## reaction [Zn(NH3)5]²⁺ + NH3 ⇌ [Zn(NH3)6]²⁺ in aqueous solution
ωB97M-V/C-PCM//B3LYP-D4 with no outer waters results
remark: the same calculation in ωB97M-V/SMD missed its lab check
log10 of the association constant at 25 °C: -1.2

## aqueous equilibrium [GaF4(H2O)2]⁻ + F⁻ ⇌ [GaF5]²⁻ + 2 H2O
PBE0-D3(BJ)/SMD//B3LYP-D4 with no outer waters results
remark: the same calculation in ωB97M-V/SMD missed its lab check; the method's mean absolute error on like measurements is 8.8 log units
log10 of the association constant at 25 °C: 13.3

## reaction of [Ni(H2O)6]²⁺ with C2H4N4 in water to give [Ni(C2H4N4)(H2O)5]²⁺ and H2O, ligand, in any protonation state: 3-amino-1,2,4-triazole
r2SCAN-D4/SMD//B3LYP-D4 with no outer waters results
remark: the same calculation in ωB97M-V/SMD missed its lab check; the method's mean absolute error on like measurements is 8.8 log units
log10 of the association constant at 25 °C: 3.7

## reaction of [Pd(NH3)3(H2O)]²⁺ with NH3 in water to give [Pd(NH3)4]²⁺ and H2O
DLPNO-CCSD(T)/CBS//B3LYP-D4 plus ωB97M-V/SMD solvation with no outer waters results
remark: the same calculation in ωB97M-V/SMD missed its lab check; the method's mean absolute error on like measurements is 9.5 log units
log10 of the association constant at 25 °C: 10.1